With G0W0 from r2SCAN, we obtain for Y₂Pt₂O₇ (space group Fd3̄m) a theoretical fundamental band gap from G₀W₀ of 3.14 eV.
With G0W0 from r2SCAN, we obtain for alpha-AgSbS2 (space group C2/c) (against: InP) a theoretical fundamental band gap from G₀W₀ of 2.03 eV. Experiment gives it a band gap of 1.7 eV (miargyrite).